DFT results

Task: estimate the DFT-r2SCAN result for TiMnGa (space group P63/mmc, No. 194).
Answer: titanium site moment -1.02 Bohr magnetons, manganese site moment 3.36 Bohr magnetons and gallium site moment -0.04 Bohr magnetons